DFT results

| compound | symmetry | system | method | remark | work function φ [eV] |
|---|---|---|---|---|---|
| GaAlBAs3 | Imm2 | (1 0 0) face, slab thickness = 5.6 Å | GGA-PBEsol | doubtful | 4.98 |